## NbSi₂(101̄2) slab with one Ti atom substituted at the Nb site 1.2 Å below its Si-terminated surface
r2SCAN+rVV10 on rescaled rev-vdW-DF2 geometries results
remark: the same calculation in rev-vdW-DF2 missed its lab check on pure metals
reaction energy ΔE for host + Ti(s) → Ti-substituted host + Nb(s): -0.06 eV
segregation energy ΔE_seg referenced to a like site 4.1 Å beneath the surface (negative values favour this site): -0.17 eV

## 2H-MoS₂, gadolinium substitutional on molybdenum
G0W0 from r2SCAN + r2SCAN+rVV10 relaxation energies results
remark: not converged with the cell's size; the carriers may be the host's own; not checked against measurements; 4f levels left out
(2−/−) level relative to the valence band maximum: 0.84 eV

## a-In–Ga–Zn–O with cation ratio In:Ga:Zn = 2:1:3, O atom (bonded to 1 In and 3 Zn; to 1 In, 1 Ga and 2 Zn without the defect; 3.84 Å from the defect) at an O vacancy (charge 0; the missing O was bonded to 1 In, 1 Ga and 2 Zn; nearest metals Zn at 1.7 Å, In at 1.7 Å, Ga at 2.0 Å, Zn at 2.4 Å and Zn at 3.5 Å)
r²SCAN results
remark: not checked against measurements; a learned potential made the glass; it may ionize in a larger cell; includes a lasting rearrangement of the glass; with the core hole its sign may differ
initial-state ΔBE(O 1s) vs. the O mean in the defect-free film: -0.02 eV
initial-state ΔBE(O 1s) vs. the same atom without the defect: 0.51 eV

## a-In–Ga–Zn–O with cation ratio In:Ga:Zn = 3:1:1, Zn atom (bonded to 4 O; to 5 O without the defect; 3.68 Å from the defect) at interstitial H (charge -1; as H on metal; nearest metals In at 1.8 Å, In at 2.2 Å, Ga at 2.9 Å, In at 3.0 Å and Zn at 3.7 Å)
HSE06 on r2SCAN geometries results
remark: such values missed their lab check; a learned potential made the glass; usually not the lowest form at this charge; includes a lasting rearrangement of the glass
C_Q(⁶⁷Zn): 48.4 MHz

## a-Si₃N₄ with 4.3 NH₂/nm² and 4.3 NH/nm², tetrakis(dimethylamido)hafnium adsorbed on a full inhibitor layer of pivalic acid (bound by tBuCOOH + NH2* → C5H9O2* + NH3; 3.4 per nm²), A = 1.16 nm² per cell
optB88-vdW//r2SCAN+rVV10 results
remark: not checked against measurements; one patch of a glass that a learned potential made; the slab has a lower form
molecular adsorption energy, E(surface + molecule) − E(surface) − E(molecule): -0.89 eV

## reaction dmbd* + O* → CH3C(CH)C(CH2)CH3* + OH* on Ru(10-15), dmbd: 2,3-dimethylbutadiene
harmonic transition-state theory on rev-vdW-DF2 results
remark: this method missed its lab check on barriers
log10 of the forward reaction rate per site in s⁻¹ at unit coverages and 200 °C: -4.1
log10 of the forward reaction rate per site in s⁻¹ at unit coverages and 300 °C: -1.2
log10 of the forward reaction rate per site in s⁻¹ at unit coverages and 400 °C: 0.8
log10 of the reverse rate constant in s⁻¹ at 300 °C, per site at unit coverages: 2.5

## hydroxylated hexagonal La₂O₃(0001) surface with 10.0 OH/nm², reaction O-H* + O-HfCl3* → (O)2HfCl2* + HCl (later ligand exchange; following O-H* + HfCl4 → O-HfCl3* + HCl; the grafted Hf is bonded to one O and two OH of the surface), A = 1.20 nm² per surface cell
ωB97M-V//r2SCAN+rVV10 results
remark: r2SCAN+rVV10 missed its lab check on barriers; a lower path may exist; the saddle may be that of another motion
activation energy E_a: 1.94 eV
barrier for the back reaction of the adsorbed products: 0.07 eV
maximum uphill energy along the full pathway through desorption, from any state to any later one: 2.31 eV

## cubic InAs [F4̄3m, No. 216], carbon substitutional on indium
HSE06 results
remark: this charge state isn't settled
d_NN(C–As) at q = +1: 2.11 Å
displacement of C from the lattice site in charge state +1: 0.04 Å